{"formula": "Sc2HfZrN4", "sg": "P2/m", "xc": "r²SCAN", "Hf–N nearest-neighbor distance [Å]": 2.24, "Sc–N nearest-neighbor distance [Å]": 2.26, "Zr–N nearest-neighbor distance [Å]": 2.27}
{"formula": "monoclinic CaLa3Ir", "sg": "C2", "xc": "r²SCAN", "La–Ir nearest-neighbor distance [Å]": 2.66, "Ca–Ir nearest-neighbor distance [Å]": 2.87}